DFT results

Crystal; Symmetry; Method; Remark; Result
Y₃ScHf₄Ag₄; Cm, No. 8; r2SCAN+SOC; doubtful: it includes the strain energy of another functional's geometry; mixing energy relative to ScHfAg and YHfAg in the Cmcm structure 9.483 meV per atom
TiMo₇; P4/mmm, No. 123; r2SCAN+D3(BJ)+SOC; -; average DOS within approximately ±0.2 eV of the Fermi level 0.474 states/eV per atom
Ti₅MoCN₅; P3m1, No. 156; DFT (PBEsol); -; "average DOS within approximately ±0.4 eV of the Fermi level 0.419 states/eV per atom; VRH shear modulus G 183.9 GPa; modulus of elasticity (Hill average) 459.2 GPa; elastic stiffness coefficient c11 531.9 GPa; elastic stiffness coefficient c12 166.5 GPa; elastic stiffness coefficient c13 209.4 GPa"
RhPd3; I4/mmm; MACE-MPA-0 (machine-learned potential); -; mean atomic volume 15.1 A^3/atom